Simulation summary

DFT (PBEsol) gives Sb2B3N5 in R3m (-1% uniaxial strain along [0001]) a lattice constant a of 2.839 Å, a lattice parameter c of 40.21 Å, a calculated density of 6.138 g cm⁻³, a mean nearest-neighbour distance of 1.719 Å, a min. B–1NN distance of 1.494 Å and a longest B–X distance (X = first-shell neighbor) of 1.715 Å.